First-principles data

With DFT (PBEsol), we obtain for the α-tin (001) surface (13.1 Å film, hydrogen-capped) a conduction band minimum below the vacuum level of 4.4 eV.

With revPBE+D3(BJ), we obtain for a 2D sheet of CdCl2 (cadmium chloride) (space group R-3m, no. 166) (1 layer) a conduction band minimum below the vacuum level of 3.9 eV.